First-principles data

Sr3NiGa10 (space group Pmmm, #47) / r²SCAN / strontium 4d density of states at the Fermi energy per eV per strontium atom 0.47 / nickel 3d density of states at the Fermi energy per eV per nickel atom 0.30 / gallium 4s density of states at the Fermi energy per eV per gallium atom 0.025 / gallium 4p density of states at the Fermi energy per eV per gallium atom 0.33
MnCoRhAl (space group F-43m, #216) / r²SCAN / manganese 3d density of states at the Fermi energy per eV per manganese atom 0.29 / cobalt 3d density of states at the Fermi energy per eV per cobalt atom 0.37 / rhodium 4d density of states at the Fermi energy per eV per rhodium atom 0.28 / aluminum 3p density of states at the Fermi energy per eV per aluminum atom 0.19
CrFePd14 (space group P4/mmm, #123) / r²SCAN / chromium 3d density of states at the Fermi energy per eV per chromium atom 1.52 / iron 3d density of states at the Fermi energy per eV per iron atom 0.30 / palladium 4d density of states at the Fermi energy per eV per palladium atom 1.01
V2W6Mo (space group P-3m1, #164) / r²SCAN / vanadium 3d density of states at the Fermi energy per eV per vanadium atom 0.53 / tungsten 5d density of states at the Fermi energy per eV per tungsten atom 0.26 / molybdenum 4d density of states at the Fermi energy per eV per molybdenum atom 0.29
Ca2Cu7In12 (space group P-3, #147) / r²SCAN / calcium 3d density of states at the Fermi energy per eV per calcium atom 0.29 / copper 3d density of states at the Fermi energy per eV per copper atom 0.074 / indium 5s density of states at the Fermi energy per eV per indium atom 0.087 / indium 5p density of states at the Fermi energy per eV per indium atom 0.34
EuCd11 (space group I4_1/amd, #141) / r²SCAN / europium 5d density of states at the Fermi energy per eV per europium atom 0.53 / europium 4f density of states at the Fermi energy per eV per europium atom 0.15 / cadmium 4d density of states at the Fermi energy per eV per cadmium atom 0.004
Ta6VMn5 (space group Cmmm, #65) / r²SCAN / tantalum 5d density of states at the Fermi energy per eV per tantalum atom 0.21 / vanadium 3d density of states at the Fermi energy per eV per vanadium atom 0.88 / manganese 3d density of states at the Fermi energy per eV per manganese atom 0.33
Ca5Ag2Al (space group I4/mcm, #140) / r²SCAN / calcium 3d density of states at the Fermi energy per eV per calcium atom 0.46 / silver 4d density of states at the Fermi energy per eV per silver atom 0.026 / aluminum 3p density of states at the Fermi energy per eV per aluminum atom 0.76
Y5Ir4Si10 (space group P4/mbm, #127) / r²SCAN / yttrium 4d density of states at the Fermi energy per eV per yttrium atom 0.46 / iridium 5d density of states at the Fermi energy per eV per iridium atom 0.33 / silicon 3p density of states at the Fermi energy per eV per silicon atom 0.23
Pd8Ga2Ge (space group C2/m, #12) / r²SCAN / palladium 4d density of states at the Fermi energy per eV per palladium atom 0.24 / gallium 4s density of states at the Fermi energy per eV per gallium atom 0.083 / gallium 4p density of states at the Fermi energy per eV per gallium atom 0.34 / germanium 4s density of states at the Fermi energy per eV per germanium atom 0.079 / germanium 4p density of states at the Fermi energy per eV per germanium atom 0.42
ScTaFe4 (space group F-43m, #216) / r²SCAN / scandium 3d density of states at the Fermi energy per eV per scandium atom 0.41 / tantalum 5d density of states at the Fermi energy per eV per tantalum atom 0.66 / iron 3d density of states at the Fermi energy per eV per iron atom 0.43
CeNiSnH (space group Pnma) / r²SCAN / cerium 5d density of states at the Fermi energy per eV per cerium atom 0.54 / cerium 4f density of states at the Fermi energy per eV per cerium atom 0.72 / nickel 3d density of states at the Fermi energy per eV per nickel atom 0.44 / tin 5s density of states at the Fermi energy per eV per tin atom 0.023 / tin 5p density of states at the Fermi energy per eV per tin atom 0.29 / hydrogen 1s density of states at the Fermi energy per eV per hydrogen atom 0.022
Zr2Ag3In3 (space group Pmmm) / r²SCAN / zirconium 4d density of states at the Fermi energy per eV per zirconium atom 1.47 / silver 4d density of states at the Fermi energy per eV per silver atom 0.086 / indium 5s density of states at the Fermi energy per eV per indium atom 0.022 / indium 5p density of states at the Fermi energy per eV per indium atom 0.32
Pd5In2Sn (space group I4/mmm, #139) / r²SCAN / palladium 4d density of states at the Fermi energy per eV per palladium atom 0.28 / indium 5s density of states at the Fermi energy per eV per indium atom 0.071 / indium 5p density of states at the Fermi energy per eV per indium atom 0.30 / tin 5s density of states at the Fermi energy per eV per tin atom 0.10 / tin 5p density of states at the Fermi energy per eV per tin atom 0.49
Sr2MnPd4As3 (space group P-4m2, #115) / r²SCAN / strontium 4d density of states at the Fermi energy per eV per strontium atom 0.35 / manganese 3d density of states at the Fermi energy per eV per manganese atom 0.21 / palladium 4d density of states at the Fermi energy per eV per palladium atom 0.37 / arsenic 4s density of states at the Fermi energy per eV per arsenic atom 0.043 / arsenic 4p density of states at the Fermi energy per eV per arsenic atom 0.53
Cs2NaCaF6 (space group Fm-3m, #225) / r²SCAN / calcium 3d density of states at the Fermi energy per eV per calcium atom 0.018 / fluorine 2p density of states at the Fermi energy per eV per fluorine atom 2.24
MoPd5Ag2 (space group I4/mmm, #139) / r²SCAN / molybdenum 4d density of states at the Fermi energy per eV per molybdenum atom 1.88 / palladium 4d density of states at the Fermi energy per eV per palladium atom 0.33 / silver 4d density of states at the Fermi energy per eV per silver atom 0.074
ZrWIr6 (space group P-6m2, #187) / r²SCAN / zirconium 4d density of states at the Fermi energy per eV per zirconium atom 0.11 / tungsten 5d density of states at the Fermi energy per eV per tungsten atom 0.26 / iridium 5d density of states at the Fermi energy per eV per iridium atom 0.39
TaW2Mo3 (space group P4/mmm) / r²SCAN / tantalum 5d density of states at the Fermi energy per eV per tantalum atom 0.27 / tungsten 5d density of states at the Fermi energy per eV per tungsten atom 0.22 / molybdenum 4d density of states at the Fermi energy per eV per molybdenum atom 0.51
Ba2Au4InGa3 (space group P-4m2, #115) / r²SCAN / barium 5d density of states at the Fermi energy per eV per barium atom 0.71 / gold 5d density of states at the Fermi energy per eV per gold atom 0.10 / indium 5s density of states at the Fermi energy per eV per indium atom 0.046 / indium 5p density of states at the Fermi energy per eV per indium atom 0.59 / gallium 4s density of states at the Fermi energy per eV per gallium atom 0.058 / gallium 4p density of states at the Fermi energy per eV per gallium atom 0.79
Y3HfSb5 (space group P6_3/mcm, #193) / r2SCAN+rVV10 / yttrium 4d density of states at the Fermi energy per eV per yttrium atom 0.29 / hafnium 5d density of states at the Fermi energy per eV per hafnium atom 0.45 / antimony 5s density of states at the Fermi energy per eV per antimony atom 0.011 / antimony 5p density of states at the Fermi energy per eV per antimony atom 0.38
LaAg2GaSn (space group P4/nmm, #129) / r²SCAN / lanthanum 5d density of states at the Fermi energy per eV per lanthanum atom 0.66 / lanthanum 4f density of states at the Fermi energy per eV per lanthanum atom 0.099 / silver 4d density of states at the Fermi energy per eV per silver atom 0.068 / gallium 4s density of states at the Fermi energy per eV per gallium atom 0.050 / gallium 4p density of states at the Fermi energy per eV per gallium atom 0.37 / tin 5s density of states at the Fermi energy per eV per tin atom 0.030
Zr7Ru3 (space group P6_3mc, #186) / r²SCAN / zirconium 4d density of states at the Fermi energy per eV per zirconium atom 1.02 / ruthenium 4d density of states at the Fermi energy per eV per ruthenium atom 0.38
SrTiPt2Zn (space group I-4m2) / r²SCAN / strontium 4d density of states at the Fermi energy per eV per strontium atom 0.63 / titanium 3d density of states at the Fermi energy per eV per titanium atom 1.84 / platinum 5d density of states at the Fermi energy per eV per platinum atom 0.23 / zinc 3d density of states at the Fermi energy per eV per zinc atom 0.008
SrLa2Ni4Ga2 (space group C2/m, #12) / r²SCAN / strontium 4d density of states at the Fermi energy per eV per strontium atom 0.32 / lanthanum 5d density of states at the Fermi energy per eV per lanthanum atom 0.77 / lanthanum 4f density of states at the Fermi energy per eV per lanthanum atom 0.064 / nickel 3d density of states at the Fermi energy per eV per nickel atom 0.47 / gallium 4s density of states at the Fermi energy per eV per gallium atom 0.027 / gallium 4p density of states at the Fermi energy per eV per gallium atom 0.47
MnFe4 (space group I4/m, #87) / r²SCAN / manganese 3d density of states at the Fermi energy per eV per manganese atom 0.50 / iron 3d density of states at the Fermi energy per eV per iron atom 0.66
LaScZn10 (space group Pmmm, #47) / r²SCAN / lanthanum 5d density of states at the Fermi energy per eV per lanthanum atom 0.84 / lanthanum 4f density of states at the Fermi energy per eV per lanthanum atom 0.082 / scandium 3d density of states at the Fermi energy per eV per scandium atom 1.03 / zinc 3d density of states at the Fermi energy per eV per zinc atom 0.007
AgAu5Zn (space group P4/mmm, #123) / r²SCAN / silver 4d density of states at the Fermi energy per eV per silver atom 0.035 / gold 5d density of states at the Fermi energy per eV per gold atom 0.094 / zinc 3d density of states at the Fermi energy per eV per zinc atom 0.009
Cu2TiSn (space group P4/mmm, #123) / r²SCAN / copper 3d density of states at the Fermi energy per eV per copper atom 0.14 / titanium 3d density of states at the Fermi energy per eV per titanium atom 1.03 / tin 5s density of states at the Fermi energy per eV per tin atom 0.021 / tin 5p density of states at the Fermi energy per eV per tin atom 0.14
Y3Cu2In (space group P4/mmm, #123) / r²SCAN / yttrium 4d density of states at the Fermi energy per eV per yttrium atom 0.85 / copper 3d density of states at the Fermi energy per eV per copper atom 0.11 / indium 5s density of states at the Fermi energy per eV per indium atom 0.026 / indium 5p density of states at the Fermi energy per eV per indium atom 0.34
Fe3CoAl4 (space group P4/mmm, #123) / r²SCAN / iron 3d density of states at the Fermi energy per eV per iron atom 0.40 / cobalt 3d density of states at the Fermi energy per eV per cobalt atom 0.17 / aluminum 3p density of states at the Fermi energy per eV per aluminum atom 0.073
Ni21Ge2B6 (space group Fm-3m, #225) / r²SCAN / nickel 3d density of states at the Fermi energy per eV per nickel atom 0.64 / germanium 4s density of states at the Fermi energy per eV per germanium atom 0.088 / germanium 4p density of states at the Fermi energy per eV per germanium atom 0.24 / boron 2p density of states at the Fermi energy per eV per boron atom 0.17